Computed values

Q: What does HISS give for Mn on Ga's site in InGaZnO4 (space group P2/m) (with its cations ordered, net spin 2 μB at charge +2 and 3 μB at charge +1) (remark: from an extrapolated curve; such values missed their lab check)?
A: The E_rel (q = +2, from the q = +1 geometry) is 1.18 eV and the Huang–Rhys S of the final charge state +2 after a vertical transition at the geometry of charge state +1 is 27.

Q: What does HSE06-D3(BJ)//r²SCAN+rVV10 give for the reaction C5H15N2OSi* + H* → C5H16N2OSi at a full inhibitor layer of tris(dimethylamino)(methyl)silane (bound by SiMe(NMe2)3 + H* → SiC5H15N2* + C2H7N; 0.7 per nm²) on methylated amorphous SiO₂ as a model for SiOCH, with 2.8 Si–CH₃ nm⁻² and 1.4 OH nm⁻² (1.45 nm² periodic slab model) (remark: r2SCAN+rVV10 missed its lab check on layers' densities and losses; a higher saddle may lie on the way; from a constrained structure, not a true saddle; one patch of a glass that a learned potential made; the saddle may be that of another motion; the slab may have a lower form)?
A: The activation barrier is 6.24 eV.